Calculated properties

ωB97M-V/C-PCM//B3LYP-D4 run on the aqueous cleavage of the Si-N bond of Si(NHSiH3)2(NH2)-NHSiH3 (a cluster model of silicon nitride) by water (helped by H3PO4), 3 further explicit waters, etchant at 1 mol/L, associative path (remark: this method missed its lab check) finished: Gibbs energy of the product complex relative to the separated reactants (25 °C) = -29.8 kJ/mol
LAK on r2SCAN geometries run on a-InGaZnO (In:Ga:Zn = 1:3:2), Ga atom (bonded to 4 O; 2.69 Å from the defect) at interstitial H (charge -1; as H on metal; nearest metals Zn at 1.8 Å, In at 1.9 Å, Ga at 2.7 Å, In at 3.2 Å and Ga at 3.2 Å) (remark: such values missed their lab check; a learned potential made the glass; usually not the lowest form at this charge; the sign means little, as η is near 1) finished: quadrupole coupling C_Q of ⁷¹Ga = -13.6 MHz
DD-RSH-CAM run on m-hafnia, Ta_i defect finished: distance from the Ta atom to its nearest neighbour, O (charge +5) = 1.88 Å, distance from the Ta atom to its nearest neighbour, O (charge +4) = 1.94 Å, distance from the Ta atom to its nearest neighbour, O (charge +3) = 2.01 Å, distance from the Ta atom to its nearest neighbour, O (charge +2) = 2.08 Å, distance from the Ta atom to its nearest neighbour, O (charge +1) = 2.07 Å, distance from the Ta atom to its nearest neighbour, O (charge 0) = 2.06 Å
r2SCAN run on InGaZnO4 in the amorphous phase, O atom (bonded to 1 In, 1 Ga and 2 Zn; 2.87 Å from the defect) at an O vacancy (charge 0; the missing O was bonded to 1 In, 1 Ga and 2 Zn; nearest metals Ga at 1.5 Å, Zn at 1.7 Å, In at 2.3 Å, Zn at 2.6 Å and Zn at 3.3 Å) (remark: such values missed their lab check; a learned potential made the glass) finished: quadrupole coupling C_Q of ¹⁷O = 1.18 MHz, field-gradient asymmetry η = 0.52
PBEsol run on cobalt in P6_3/mmc, no. 194, (0001) cleavage through a layer of interstitial N, 4.78 N atoms/nm² (1 per 4 primitive surface cells), charge-neutral supercell, cleaved between atomic layers 1.98 Å apart finished: largest atomic magnetic moment (at a rigid opening of 2.2 Å) = 1.86 μB, largest atomic magnetic moment (rigidly separated, far apart) = 1.86 μB
DD-PBE0 + transition-state theory with r2SCAN prefactors run on oxygen vacancy point defect in non-crystalline Ga2O3, simulation cell of 180 atoms, sample ID 6 (remark: a learned potential made the glass; not checked against measurements; corrected for the glass's own relaxation) finished: log10 of the defect's diffusivity in cm²/s (charge +2, at 100 °C) = -25.7, log10 of the defect's diffusivity in cm²/s (charge +2, at 200 °C) = -20.4, log10 of the defect's diffusivity in cm²/s (charge +2, at 300 °C) = -17.0, log10 of the defect's diffusivity in cm²/s (charge +2, at 400 °C) = -14.7
r2SCAN+rVV10 run on tetragonal (P42/nmc) HfO2 co-doped with 12.5 at.% In and 12.5 at.% Ta (cation basis), σ = 0, single SQS configuration, Hf24In4Ta4O64 (remark: the tetragonal cell is distorted, and is tetragonal only on average) finished: mean Born effective charge of In = 3.60 e, mean Born effective charge of Hf = 5.26 e, mean Born effective charge of Ta = 6.06 e, mean Born effective charge of O = -2.57 e
PBE0-D3(BJ) run on gas-phase reaction Hf(OtBu)4 → Hf(OH)(OtBu)3 + Me2C=CH2 (remark: not checked against measurements) finished: activation enthalpy at 298 K (one step) = 246.0 kJ/mol, activation entropy at 298 K and 1 bar (one step) = -20 J/(mol K)
PBE0-D3(BJ)//ωB97X-D3(BJ) run on gaseous AuCl(CO), name: carbonylchlorogold (remark: not checked against measurements) finished: vertical ionization energy = 10.39 eV, adiabatic ionization energy = 10.36 eV, vertical electron affinity = 0.59 eV, adiabatic electron affinity = 0.90 eV, anion vertical detachment energy = 1.96 eV
PBE0-D3(BJ) run on gaseous TeMe(NH2) finished: Te-C distance (centre to ligand) = 2.129 Å, Te-N distance (centre to ligand) = 2.029 Å, intrinsic atomic orbital charge on the central Te = 0.44 e, Bader charge on the central Te = 0.64 e
LDA run on Hf0.5Zr0.5O2 in the tetragonal P42/nmc structure with Y replacing 6.25% of the cations, charge-balanced by vacancies on 1.56% of the O sites, lattice-matched to the polar phase's (111) plane under +3% biaxial strain, own minimum-energy orientation, cation disorder from a single Hf15Zr15Y2O63 SQS (remark: not checked against measurements; the tetragonal cell is distorted, and is tetragonal only on average) finished: mean optical permittivity = 5.21
RPBE run on a single Cu adatom on two layers of pseudomorphic Ag on W(110) (remark: not checked against measurements; the added element's arrangement is assumed) finished: hopping diffusion barrier in the easiest direction = 0.185 eV, barrier for exchange with a surface atom = 0.455 eV
G₀W₀@r2SCAN + r2SCAN+rVV10 relaxation energies run on ordered InAs0.25P0.75 in P-43m, no. 215, F_P defect, alloy with ordered site occupancies (remark: not converged with the cell's size; not checked against measurements) finished: transition level above valence band (+2/0) = 0.47 eV
r2SCAN run on substitutional hydrogen on an oxygen site, H_O, in amorphous indium gallium zinc oxide (In:Ga:Zn = 1:3:6), defect charge 0, H bridging two Ga at 1.59 and 2.09 Å, H to nearest O 2.56 Å (remark: a learned potential made the glass) finished: Bader charge of H = -0.44 e
transition-state theory on RPBE//r2SCAN+rVV10 run on clean Si(001)-(2×1) with one P atom in the nearest equivalent top-layer site not bonded to the reaction site, reaction Si2H6(g) → Si2H5* + H* (dissociative adsorption) at the two atoms of one dimer (bare Si and bare Si), 2.36 nm² surface cell (remark: r2SCAN+rVV10 missed its lab check on barriers) finished: log10 of the rate of crossing the barrier in s⁻¹ (from the gas at 1 Torr, per free site, 400 °C) = -1.7, log10 of the rate of crossing the barrier in s⁻¹ (from the gas at 1 Torr, per free site, 600 °C) = -1.0, log10 of the rate of crossing the barrier in s⁻¹ (from the gas at 1 Torr, per free site, 800 °C) = -0.5, log10 of the rate of crossing the barrier in s⁻¹ (from the gas at 1 Torr, per free site, 1000 °C) = -0.2
r2SCAN run on dangling-bond center Ga2Al≡As• near the interface between Al2O3 and an As-terminated GaAs(001) substrate, 1.0 Å into the GaAs from interface 2, the lower As-terminated (001) face of GaAs against Al2O3, total charge +1, reaction: among the atoms of As-H + H in a bond of the channel, a step that breaks As-Al and As-H and forms As-H and Ga-As (remark: one path at one site in one model; not checked against measurements) finished: reaction energy (final less initial state) = -0.99 eV
r2SCAN run on indium phosphide, H_i defect, q = +1 finished: Bader charge of P (one atom 1.4 Å from the defect's centre) = -0.10 e, Bader charge of In (one atom 2.1 Å from the defect's centre) = 0.80 e, Bader charge of In (mean over 3 atoms 3.2 Å from the defect's centre) = 0.82 e, Bader charge of P (mean over 3 atoms 3.5 Å from the defect's centre) = -0.81 e, Bader charge of P (mean over 6 atoms 4.3 Å from the defect's centre) = -0.82 e, Bader charge of In (mean over 2 atoms 4.5 Å from the defect's centre) = 0.83 e
r2SCAN+rVV10 run on WF6 adsorbed on bare wurtzite ZnO(10-10), coverage 0.75 per nm², intact (remark: a bond of the surface opens) finished: shortest bond from adsorbate F to surface Zn = 2.08 Å, shortest bond from adsorbate W to surface O = 1.83 Å, largest change in W-F bond length on adsorption = 0.201 Å
HSE06-D3(BJ)//r2SCAN+rVV10 run on β-ZrF4(-111) surface, reaction Zr(acac)3* + F* + Sn(acac)2(g) → Zr(acac)4* + SnF(acac)(g) at a top Zr atom (originally bonded to 6 F), 1.80 nm² surface cell (remark: not checked against measurements; a state may be metastable) finished: reaction energy of the ligand's uptake = 0.32 eV
PBE0-D3(BJ)//ωB97X-D3(BJ) run on gas-phase DI process e⁻ + Ga(NH2)3 → 2e⁻ + Ga(NH2)2⁺ + NH2 (remark: not checked against measurements) finished: thermochemical threshold energy at 0 K = 10.30 eV
HSE06 on r2SCAN geometries run on a-InGaZnO (In:Ga:Zn = 5:1:3), O atom (bonded to 4 Zn at 1.94 to 2.03 Å), pristine, quenched model 3 (remark: such values missed their lab check; a learned potential made the glass) finished: quadrupole coupling C_Q of ¹⁷O = 3.30 MHz
harmonic transition-state theory on optB88-vdW//rev-vdW-DF2 run on reaction Mo(CH3NCH2)(N(CH3)2)3* → Mo(N(CH3)2)3* + CH3NCH2* on Si-terminated Mo3Si(110) (remark: the same calculation in rev-vdW-DF2 missed its lab check on barriers) finished: log10 of the forward rate constant in s⁻¹ (200 °C) = 10.4, log10 of the forward rate constant in s⁻¹ (300 °C) = 10.9, log10 of the forward rate constant in s⁻¹ (400 °C) = 11.2, log10 of the backward rate constant in s⁻¹ (300 °C, per site at unit coverages) = 2.8
PBE0-D3(BJ) on r2SCAN+rVV10 geometries run on hydrogenated amorphous silicon carbonitride (a-SiCN:H, 39 at.% H, Si36N22C28H54 cell), reaction Si-C + HBr → Si-Br + H-C of one molecule with one Si-C bond, one bond chosen as representative, 1.87 Å long, coordination 1 N + 3 C at the attacked Si and 2 H + 2 Si at the leaving C, angles to the bond at that C 105°, 113°, 117° (remark: barely checked against measurements; the glass is a bond-switching model; other bonds change too; probably about 0.2 eV too low, to judge by coupled cluster on molecules; the highest of 2 saddles) finished: transition-state energy (relative to the free gas and the empty glass) = 1.82 eV, activation barrier (from the molecule's lowest state beside the bond) = 2.29 eV
r2SCAN run on diffusion of the W self-interstitial along the (112)[1-10] symmetric tilt grain boundary in C11b WSi2 (remark: not checked against measurements; a path might leave an antisite behind) finished: migration barrier (along [1-10]) = 2.28 eV
HSE06 on r2SCAN+rVV10 geometries run on polar o-Hf0.5Zr0.5O2 with 6.25% of the cations replaced by Al and 1.56% of the O sites left vacant as compensation, biaxially strained (-1%) (111) film, single Hf15Zr15Al2O63 SQS, coherent polarization reversal by exchange of the polar and nonpolar spacer layers finished: calculated band gap (at the transition state) = 5.18 eV
HSE06-D3(BJ)//r2SCAN+rVV10 with a ωB97M-V cluster correction run on otherwise H-passivated Si(110) surface, reaction H2Se(g) → SeH* + H* (dissociative adsorption) at two bonded surface atoms (bare Si and bare Si), 1.25 nm² surface cell (remark: r2SCAN+rVV10 missed its lab check on barriers) finished: activation barrier (from the adsorbed state) = 0.17 eV, transition-state energy (relative to the separated reactants) = -0.70 eV, reverse barrier = 2.24 eV
r2SCAN + Landauer transport run on B interstitial at the Σ3 (112)[1-10] symmetric tilt grain boundary of CsCl-type RuAl, GB solute coverage = 1.15 atoms nm⁻² (remark: this method missed its lab check on pure metals' clean boundaries; may not be converged) finished: specific resistance added to the clean boundary's = 0.030 fΩ m², specific resistance = 0.685 fΩ m², mean electron reflection probability = 48.3 %, Landauer conductance per area = 0.7045 ×10¹⁵ S/m²
scalar-relativistic r2SCAN run on isolated system of one neutral arsenic atom and one neutral lutetium atom, most stable electronic state found within the spin-unrestricted approach finished: expectation value of S² (1.4 Å apart) = 0.00, expectation value of S² (1.5 Å apart) = 0.35, expectation value of S² (1.6 Å apart) = 0.48, expectation value of S² (1.8 Å apart) = 0.09, expectation value of S² (2 Å apart) = 0.00, expectation value of S² (2.2 Å apart) = 0.00
r2SCAN+rVV10 run on chlorinated (110) face of rutile-phase TiO2 carrying 2.6 terminally bound and 2.6 bridge-bonded chlorine atoms per nm², etch step *TiCl2 + *O + HF(g) + H2O(g) → *TiCl2-F + *O-H + H2O(g) (HF splitting its H-F bond over TiCl2 and O, with H2O as the proton's relay), site with one Ti having initial d(Ti–O) = 1.83, 1.84, 1.96, 2.01 Å and d(Ti–Cl) = 2.47, 2.50 Å, cell area 1.15 nm² (remark: includes the strain of a crowded layer; other bonds change too; sensitive to the slab's thickness; the product isn't quite the equation's) finished: zero-point correction to the reaction energy (from the separated reactants to the separated products) = 0.14 eV
ωB97M-V//r2SCAN+rVV10 run on AlMe2Cl adsorbed on bare Si0.5Ge0.5(100), with buckled dimers (p(2×2)), molecular adsorption, coverage 0.82 nm⁻² (remark: the same calculation in r2SCAN+rVV10 missed its lab check; one random arrangement of the alloy; counts from the monomer, though the vapour can be largely dimers; at best metastable, as a reacted form is lower in r2SCAN+rVV10) finished: adsorption energy (negative if bound) = -1.92 eV
HSE06 on r2SCAN geometries run on amorphous In-Ga-Zn oxide (In:Ga:Zn = 2:3:1), Ga atom (bonded to 5 O at 1.87 to 2.05 Å), defect-free, quenched sample 2 (remark: such values missed their lab check; a learned potential made the glass) finished: quadrupole coupling C_Q of ⁷¹Ga = -20.4 MHz
r2SCAN+rVV10 run on one Mo atom on free-standing monolayer GaSe with one Se vacancy in the upper face, where it lands from below finished: Bader charge of Mo = 0.70 e, Hirshfeld moment of Mo = 4.33 μB, net spin moment = 6 μB, shortest Mo-Se distance = 2.70 Å, shortest Mo-Ga distance = 2.95 Å